With r2SCAN meta-GGA, we obtain for an O atom (bonded to 2 In and 2 Ga at 1.98 to 2.22 Å) in amorphous InGaZnO4 (defect-free, quenched sample 4) (remark: such values missed their lab check; a learned potential made the glass; the sign means little, as η is near 1) a C_Q (e²qQ/h) of ¹⁷O of -1.23 MHz and an EFG asymmetry parameter η of 0.99.
With r2SCAN meta-GGA, we obtain for an O atom (bonded to 3 In and 1 Zn; 3.18 Å from the defect) at interstitial H (charge -1; as a hydroxyl; nearest metals In at 2.3 Å, In at 2.7 Å, Zn at 2.8 Å, In at 2.8 Å and Zn at 3.0 Å) in indium zinc oxide (amorphous, 1 In per 1 Zn) (remark: such values missed their lab check; a learned potential made the glass; it may ionize in a larger cell; metals trap two of the electrons, and in HSE06 such forms are almost never as stable as charge +1; includes a lasting rearrangement of the glass) a C_Q (e²qQ/h) of ¹⁷O of 2.30 MHz and an EFG asymmetry parameter η of 0.54.